Simulation summary

Crystal & Case & Method & Remark & Result \\
\hline
amorphous Ga-Zn oxide (Ga:Zn = 5:1) & O atom (bonded to 3 Ga and 1 Zn; 3.47 Å from the defect) at an O vacancy holding two H (charge +2; as one H on metal and a hydroxyl; the missing O was bonded to 3 Ga; nearest metals Ga at 1.8 Å, Ga at 1.8 Å, Ga at 2.5 Å, Ga at 3.3 Å and Ga at 3.4 Å) & DFT-r2SCAN & not checked against measurements; a learned potential made the glass; without the cell's charged background, about 0.2 eV higher per unit of positive charge; with the core hole its sign may differ & initial-state chemical shift of the O 1s binding energy from its mean in the defect-free film 0.03 eV; initial-state O 1s core-level shift (CLS) from the same atom's binding energy in the pristine structure 0.05 eV \\
amorphous In-Ga-Zn oxide (In:Ga:Zn = 2:1:1) & interstitial H (charge +1) & DFT-r2SCAN & not checked against measurements; a learned potential made the glass; without the cell's charged background, about 0.2 eV higher per unit of positive charge; with the core hole its sign may differ; some sites aren't minima in HSE06; some sites include a lasting rearrangement of the glass & site-averaged initial-state chemical shift of the O 1s binding energy (mean for O up to 4 Å from the defect, OH groups excluded, relative to their own defect-free values, 33 defect sites) 0.08 eV; initial-state ΔEB(O 1s) (mean for non-hydroxyl O within 4 Å of the defect, referenced to the same atoms in the defect-free cell, lowest of 33 sites) -0.16 eV; initial-state O 1s binding energy shift (averaged over non-hydroxyl O within 4 Å of the defect, relative to the same atoms in the defect-free structure, maximum of 33 sites) 0.19 eV \\
amorphous oxide of In and Zn in the atomic ratio 1:2 & O atom (bonded to 2 In and 2 Zn; to 3 In and 2 Zn without the defect; 3.39 Å from the defect) at an O vacancy with two H 4.1 and 4.2 Å away (charge 0; as two H on metals; the missing O was bonded to 4 In; the metals nearest to the vacant site are In at 2.3 Å, In at 2.6 Å, In at 2.6 Å, In at 2.8 Å and Zn at 3.0 Å) & DFT-r2SCAN & not checked against measurements; a learned potential made the glass; with the core hole its sign may differ & initial-state chemical shift of the O 1s binding energy from its mean in the defect-free film -0.07 eV; initial-state O 1s core-level shift (CLS) from the same atom's binding energy in the pristine structure -0.33 eV \\
amorphous oxide of In and Ga in the atomic ratio 2:1 & O atom (bonded to 3 In; 3.29 Å from the defect) at an O vacancy (charge 0; the missing O was bonded to 3 In; nearest metals In at 1.6 Å, In at 1.9 Å, In at 2.3 Å, In at 3.3 Å and In at 3.5 Å) & DFT-r2SCAN & not checked against measurements; a learned potential made the glass; with the core hole its sign may differ & initial-state chemical shift of the O 1s binding energy from its mean in the defect-free film -0.80 eV; initial-state O 1s core-level shift (CLS) from the same atom's binding energy in the pristine structure 0.04 eV \\
amorphous In-Ga-Zn oxide (In:Ga:Zn = 3:1:2) & O atom (bonded to 3 In; 2.61 Å from the defect) at an O vacancy with one H 2.3 Å away (charge -1; as H on metal; the missing O was bonded to 3 In and 1 Ga; the metals nearest to the vacant site are Ga at 1.8 Å, In at 2.1 Å, In at 2.3 Å, In at 2.7 Å and Zn at 3.0 Å) & DFT-r2SCAN & not checked against measurements; a learned potential made the glass; the structure isn't a minimum in HSE06; it may ionize in a larger cell; metals trap two of the electrons, and in HSE06 such forms are almost never as stable as charge +1; without the cell's charged background, about 0.2 eV higher per unit of positive charge; with the core hole its sign may differ & initial-state chemical shift of the O 1s binding energy from its mean in the defect-free film -0.01 eV; initial-state O 1s core-level shift (CLS) from the same atom's binding energy in the pristine structure 0.34 eV \\
amorphous oxide of In and Ga in the atomic ratio 1:1 & O atom (bonded to 2 In and 1 Ga; 3.01 Å from the defect) at interstitial H (charge -1; as H on metal; nearest metals Ga at 1.5 Å, In at 2.0 Å, In at 2.8 Å, Ga at 3.1 Å and In at 3.5 Å) & DFT-r2SCAN & not checked against measurements; a learned potential made the glass; usually not the lowest form at this charge; without the cell's charged background, about 0.2 eV higher per unit of positive charge; with the core hole its sign may differ & initial-state chemical shift of the O 1s binding energy from its mean in the defect-free film -0.24 eV; initial-state O 1s core-level shift (CLS) from the same atom's binding energy in the pristine structure 0.01 eV \\
amorphous multicomponent oxide with In, Ga and Zn cations in a mole ratio of 10:1:1 & O atom (bonded to 4 In; 2.58 Å from the defect) at interstitial H (charge +1; as a hydroxyl; nearest metals In at 2.7 Å, In at 2.7 Å, In at 2.7 Å, In at 3.2 Å and In at 3.2 Å) & DFT-r2SCAN & not checked against measurements; a learned potential made the glass; the structure isn't a minimum in HSE06; without the cell's charged background, about 0.2 eV higher per unit of positive charge; with the core hole its sign may differ & initial-state chemical shift of the O 1s binding energy from its mean in the defect-free film -0.09 eV; initial-state O 1s core-level shift (CLS) from the same atom's binding energy in the pristine structure 0.12 eV \\
amorphous multicomponent oxide with In, Ga and Zn cations in a mole ratio of 4:1:1 & O atom (bonded to 3 In and 1 Zn; 3.96 Å from the defect) at interstitial H (charge +1; as a hydroxyl; nearest metals Ga at 2.7 Å, In at 2.7 Å, In at 2.8 Å, In at 2.9 Å and In at 3.0 Å) & DFT-r2SCAN & not checked against measurements; a learned potential made the glass; includes a lasting rearrangement of the glass; without the cell's charged background, about 0.2 eV higher per unit of positive charge; with the core hole its sign may differ & initial-state chemical shift of the O 1s binding energy from its mean in the defect-free film 0.03 eV; initial-state O 1s core-level shift (CLS) from the same atom's binding energy in the pristine structure 0.28 eV \\
amorphous oxide of In and Zn in the atomic ratio 5:1 & O atom (bonded to 3 In; to 4 In without the defect; 1.87 Å from the defect) at interstitial H (charge +1; as a hydroxyl; nearest metals In at 2.6 Å, In at 2.7 Å, In at 2.7 Å, In at 2.8 Å and In at 2.8 Å) & DFT-r2SCAN & not checked against measurements; a learned potential made the glass; without the cell's charged background, about 0.2 eV higher per unit of positive charge; with the core hole its sign may differ & initial-state chemical shift of the O 1s binding energy from its mean in the defect-free film -0.02 eV; initial-state O 1s core-level shift (CLS) from the same atom's binding energy in the pristine structure -0.04 eV \\
amorphous oxide of In and Ga in the atomic ratio 1:5 & O atom (bonded to 1 In and 2 Ga; 3.70 Å from the defect) at interstitial H (charge +1; as a hydroxyl; nearest metals Ga at 2.4 Å, Ga at 2.5 Å, Ga at 2.6 Å, Ga at 3.0 Å and Ga at 3.4 Å) & DFT-r2SCAN & not checked against measurements; a learned potential made the glass; without the cell's charged background, about 0.2 eV higher per unit of positive charge; with the core hole its sign may differ & initial-state chemical shift of the O 1s binding energy from its mean in the defect-free film -0.27 eV; initial-state O 1s core-level shift (CLS) from the same atom's binding energy in the pristine structure 0.09 eV \\
amorphous oxide of In and Zn in the atomic ratio 1:5 & O atom (bonded to 1 In and 3 Zn; 3.95 Å from the defect) at an O vacancy holding two H (charge +2; as one H on metal and a hydroxyl; the missing O was bonded to 4 Zn; nearest metals Zn at 1.9 Å, Zn at 2.0 Å, Zn at 2.2 Å, Zn at 2.4 Å and Zn at 2.7 Å) & DFT-r2SCAN & not checked against measurements; a learned potential made the glass; without the cell's charged background, about 0.2 eV higher per unit of positive charge; with the core hole its sign may differ & initial-state chemical shift of the O 1s binding energy from its mean in the defect-free film -0.04 eV; initial-state O 1s core-level shift (CLS) from the same atom's binding energy in the pristine structure -0.02 eV \\
amorphous multicomponent oxide with In, Ga and Zn cations in a mole ratio of 2:3:1 & O atom (bonded to 3 In and 1 Zn; 2.93 Å from the defect) at an O vacancy (charge 0; the missing O was bonded to 1 In and 2 Ga; nearest metals In at 1.3 Å, Ga at 1.8 Å, Ga at 2.4 Å, In at 3.3 Å and Zn at 3.5 Å) & DFT-r2SCAN & not checked against measurements; a learned potential made the glass; with the core hole its sign may differ & initial-state chemical shift of the O 1s binding energy from its mean in the defect-free film -0.26 eV; initial-state O 1s core-level shift (CLS) from the same atom's binding energy in the pristine structure -0.09 eV \\
amorphous multicomponent oxide with In, Ga and Zn cations in a mole ratio of 1:3:6 & O atom (bonded to 2 Ga and 1 Zn; 2.90 Å from the defect) at an O vacancy holding one H (charge +1; as H on metal; the missing O was bonded to 2 Ga and 1 Zn; nearest metals Ga at 1.8 Å, Ga at 1.8 Å, Zn at 2.6 Å, Zn at 3.2 Å and Ga at 3.4 Å) & DFT-r2SCAN & not checked against measurements; a learned potential made the glass; without the cell's charged background, about 0.2 eV higher per unit of positive charge; with the core hole its sign may differ & initial-state chemical shift of the O 1s binding energy from its mean in the defect-free film 0.01 eV; initial-state O 1s core-level shift (CLS) from the same atom's binding energy in the pristine structure 0.08 eV \\
glassy InGaZnO4 & O atom (bonded to 1 Ga and 3 Zn; 3.75 Å from the defect) at an O vacancy with one H 2.7 Å away (charge -1; as H on metal; the missing O was bonded to 1 In and 3 Zn; the metals nearest to the vacant site are In at 1.4 Å, Zn at 2.2 Å, Zn at 2.4 Å, Zn at 3.0 Å and In at 3.2 Å) & DFT-r2SCAN & not checked against measurements; a learned potential made the glass; metals trap two of the electrons, and in HSE06 such forms are almost never as stable as charge +1; includes a lasting rearrangement of the glass; without the cell's charged background, about 0.2 eV higher per unit of positive charge; with the core hole its sign may differ & initial-state chemical shift of the O 1s binding energy from its mean in the defect-free film 0.48 eV; initial-state O 1s core-level shift (CLS) from the same atom's binding energy in the pristine structure 0.03 eV \\
amorphous multicomponent oxide with In, Ga and Zn cations in a mole ratio of 3:1:1 & O atom (bonded to 4 In; 2.72 Å from the defect) at interstitial H (charge -1; as H on metal; nearest metals Ga at 1.8 Å, In at 1.9 Å, Zn at 3.0 Å, In at 3.4 Å and In at 3.4 Å) & DFT-r2SCAN & not checked against measurements; a learned potential made the glass; usually not the lowest form at this charge; without the cell's charged background, about 0.2 eV higher per unit of positive charge; with the core hole its sign may differ & initial-state chemical shift of the O 1s binding energy from its mean in the defect-free film 0.74 eV; initial-state O 1s core-level shift (CLS) from the same atom's binding energy in the pristine structure -0.14 eV \\
glassy Ga2O3 & O atom (bonded to 3 Ga; 3.65 Å from the defect) at interstitial H (charge -1; as a hydroxyl; nearest metals Ga at 2.5 Å, Ga at 2.5 Å, Ga at 2.7 Å, Ga at 3.2 Å and Ga at 3.2 Å) & DFT-r2SCAN & not checked against measurements; a learned potential made the glass; metals trap two of the electrons; without the cell's charged background, about 0.2 eV higher per unit of positive charge; with the core hole its sign may differ & initial-state chemical shift of the O 1s binding energy from its mean in the defect-free film -0.09 eV; initial-state O 1s core-level shift (CLS) from the same atom's binding energy in the pristine structure -0.09 eV \\